First-principles data

Within transition-state theory on ωB97M-V//PBE0-D3(BJ), the gas-phase reaction BiH2(OMe) → BiH3 + HCHO (remark: not checked against measurements) is found to have a log10[k∞(200 °C)/s⁻¹] of -10.6, a log10[k∞(300 °C)/s⁻¹] of -6.4 and a log10[k∞(400 °C)/s⁻¹] of -3.5. A Si atom (bonded to 1 O at 1.64 Å and 3 Si at 2.34 to 2.43 Å; bonded to the added O; 0.7 Å into the Si from the interface) at a Si dangling bond (backed by three Si, a model of the Pb1 centre) with added OH (charge 0; 0.5 Å into the amorphous SiO2 from the interface) in a stack of Si(001) with an overlayer of SiO2 was studied in r2SCAN ΔSCF on HSE06 geometries (remark: atoms' shifts narrowly missed their lab check; one small model of the interface; the frozen core made Si's shifts 12% too large in test molecules), where its defect-induced shift in the Si 2p binding energy of the same atom equals 0.62 eV. the aqueous conversion of [Bi(C6H5N3)(H2O)8]³⁺ (tricapped trigonal prismatic, singlet, ligand bound by 1 ring N, protonated at ring N) to [Bi(C6H5N3)(H2O)6]³⁺ (capped trigonal prismatic, singlet, ligand bound by 1 ring N, protonated at ring N) (balanced by liquid water; ligand, in any protonation state: benzotriazole) was studied in PBE0-D3(BJ)/SMD//B3LYP-D4 with no outer waters (remark: not checked against measurements), where its standard free energy change ΔG° at 25 °C equals -2.7 kJ/mol. Within HSE06 + Boltzmann transport with a constant mean free path, beta-MoB (Cmcm) (r2SCAN structure, axes c < a < b) (remark: not checked against measurements) is found to have a transverse orbital magnetoresistance Δρ/ρ at Bλ = 100 T nm (averaged over three axes) of 0.74 %, a transverse orbital magnetoresistance Δρ/ρ at Bλ = 1000 T nm (averaged over three axes) of 24 %, a longitudinal orbital MR (three-axis average, field × mean free path = 100 T nm) of 0.47 % and a longitudinal orbital MR (three-axis average, field × mean free path = 1000 T nm) of 16 %. perovskite-phase SrHfO3 with Si occupying 1 of the Hf sites in 8 formula units (SG R-3, σ_ij = 0, pseudocubic a ≤ b ≤ c) was studied in DFT-LDA (remark: the same calculation in PBEsol on the r2SCAN+rVV10 structure missed its lab check), where its a-axis high-frequency permittivity ε_∞ equals 4.44, its ε_∞ along b equals 4.44 and its optical-frequency dielectric constant for E ∥ c equals 4.44. Within harmonic transition-state theory on RPBE//rev-vdW-DF2, transfer of one H atom from adsorbed cyclo[CCCHCHCH] to the surface, giving cyclo[CCCCHCH]*, on the aluminum-terminated (100) facet of RuAl is found to have a log10(k_f/s⁻¹) at 200 °C of -8.4, a log10(k_f/s⁻¹) at 300 °C of -4.6, a log10(k_f/s⁻¹) at 400 °C of -1.8 and a log10 of the reverse rate coefficient in s⁻¹ per surface site at 300 °C, for unit coverages of the reacting species of 5.8. An ordered monolayer of the alkene C20H40 (Si-H* + R-CH=CH2 → Si-CH2CH2R*, R = octadecyl) on H-passivated Si(111) surface with one H per top-layer Si (surface density 3.13 molecules per nm², 2 in each cell) was studied in BEEF-vdW on rev-vdW-DF2 geometries (remark: not checked against measurements), where its monolayer formation energy per molecule from the uncoated substrate and the vapor (negative values favorable) equals -2.24 eV. the gas-phase dissociative ionization e⁻ + GeCl(NMe2)2 → Ge(NMe2)2⁺ + Cl + 2 e⁻ was studied in B2GP-PLYP-D3(BJ)//ωB97X-D3(BJ) (remark: not checked against measurements), where its thermodynamic energy threshold E_thr at 0 K equals 9.52 eV. A surface N atom (bonded to 3 Si, and to Hf of the adsorbate; 1.4 Å below the adsorbate-free surface's top heavy atom) beside reacted HfI4 (split into HfI3 (on N) and I (on Si)) on amorphous Si3N4 with 4.3 NH2 and 4.3 NH per nm² (coverage 0.86 per nm²) was studied in r2SCAN+rVV10 (remark: one small patch, and a learned potential made the glass; the surface is metastable, as it has a lower form; other products may be lower), where its shortest N–Si bond length equals 1.76 angstrom, its largest bonded N–Si distance equals 1.88 angstrom and its substrate–adsorbate bond distance d(N–Hf) equals 2.47 angstrom. Within r²SCAN, an O atom (bonded to 2 Ga and 1 Zn; 2.74 Å from the defect) at an O vacancy (charge +2; the missing O was bonded to 2 In and 1 Ga; nearest metals Ga at 2.0 Å, In at 2.0 Å, In at 2.9 Å, In at 3.4 Å and Ga at 3.5 Å) in amorphous indium gallium zinc oxide with an atomic ratio of In:Ga:Zn = 1:2:1 (remark: not checked against measurements; a learned potential made the glass; includes a lasting rearrangement of the glass; without the cell's charged background, about 0.2 eV higher per unit of positive charge; with the core hole its sign may differ) is found to have a ΔE_B(O 1s, initial state) with respect to the pristine-film O average of 0.48 eV and an O 1s binding energy shift in the initial-state approximation, relative to the same atom without the defect of 0.32 eV. Within CCSD(T)//ωB97X-D3(BJ), the dissociative attachment process e + MnOCl → O⁻ + MnCl in the gas phase (remark: not checked against measurements) is found to have a thermodynamic energy threshold E_thr at 0 K of 2.56 eV. Ga vacancy near the pseudomorphic Al0.5Ga0.5N/GaN(0001) interface (6.0 Å into the Al0.5Ga0.5N from interface 2, the N-face (000-1) of GaN against Al0.5Ga0.5N, site bonded to 4 N) was studied in r²SCAN (remark: one site in one model; one charge is only metastable; the defect moves or rebonds away from this site; includes a wider rearrangement of the stack; not converged with the cell's size; the same calculation in HSE06 missed its lab check), where its (+4/+3) charge transition level above the VBM of GaN equals -0.68 eV. AuGa2 (Fm-3m) was studied in LAK (remark: not checked against measurements), where its spin-summed Fermi surface area equals 28.1 Å⁻², its Fermi velocity averaged over the Fermi surface equals 13.2 ×10⁵ m/s and its electronic density of states at the Fermi energy, N(E_F) equals 0.313 states/(eV atom). Within PBE0-D3(BJ)/SMD//B3LYP-D4, Si-O bond breaking by F⁻(aq) in SiO2 modeled as a Si(OH)3-OSi(OH)3 cluster (4 added explicit waters, c(etchant) = 1 mol/L, along the associative path) (remark: this method missed its lab check) is found to have a Gibbs free energy of activation ΔG‡ at 25 °C for the greatest climb from the reactants or any previously reached minimum of 63.2 kJ/mol and a per-bond log10 TST rate (rate in s⁻¹) for 1 M etchant at T = 25 °C of 1.7. Within PBE0-D3(BJ), gaseous [InMe2(NH2)]2 is found to have a molecular dipole moment of 0.20 D, an energy of the highest-lying occupied molecular orbital of -6.90 eV, a computed HOMO–LUMO gap of 6.27 eV, a zero-point vibrational energy of 512.6 kJ/mol, a molar entropy under standard conditions of pressure, 298 K of 538 J/(mol K) and a harmonic wavenumber of the most intense infrared absorption of 762 cm⁻¹. Within TASK on r2SCAN geometries, P-4m2 Si3Ge doped with 1.5×10²¹ cm⁻³ Sb (4.17% of the Si sites) (ordered alloy, periodic array of neutral dopants, site beside 2 Si and 2 Ge, at the undoped r2SCAN lattice, site symmetry mm2, no spin-orbit coupling) (remark: not checked against measurements; another form is close in energy, and other methods may prefer it; the sampled k-points may miss some valleys) is found to have a Fermi level position above the CBM (pristine host, same electron density, compensating jellium) of 0.622 eV.